H<sub>3</sub>Ge-OSiH<sub>3</sub> bond activation by insertion of SiF<sub>2</sub> / CCSD(T) (PySCF, jul-cc-pV(D+d)Z) / binding energy of the complex: 50.95 kJ/mol / insertion barrier: -0.71 kJ/mol / reaction energy: -211.91 kJ/mol